Calculated properties

3C-silicon carbide (space group F-43m), vacancy–carbon complex (Va_Si–C_Si), 3C polytype, charge state -1, point group Cs by r²SCAN => bond length C-C (the shortest at the defect) 1.571 Å, net spin moment 3 μB